crystal & symmetry & case & method & remark & electron-wind coefficient K, the wind's effective charge times the resistivity (negative if pushed along the electron flow) (current along the jump) [μΩ cm] \\
\hline
Ru (ruthenium) & P6₃/mmc, hexagonal & Re solute–vacancy exchange jump into a neighboring Ru site, jump vector (0.33, 0.67, 0.5) in fractional coordinates, jump length 2.64 Å & PBEsol + a wind-force scattering model & the same calculation in r2SCAN missed its lab check; its sign is often wrong in transition metals & 172 \\